Compound  Space group  Case  Theory  Total spin moment per cell [μB]  max. atomic spin moment ms [μB]
Rb2NiS2  Immm  As substituting for S, 25% As  DFT (LDA)  1  0.331